* orthorhombic BaMn2O4 (Pbcm, orthorhombic), (100)-oriented surface: r2SCAN+rVV10 surface energy γ 0.79 J/m2
* trigonal Hf2NbMn8Al (P3m1, trigonal), (10-11)-oriented surface: DFT-r2SCAN surface energy γ 2.11 J/m2
* orthorhombic NaLi2In6 (Immm, orthorhombic), (100)-oriented surface: DFT-r2SCAN surface energy γ 0.41 J/m2
* tetragonal Zr2TaSi2 (P4/mbm, tetragonal), (301)-oriented surface: DFT-r2SCAN surface energy γ 2.44 J/m2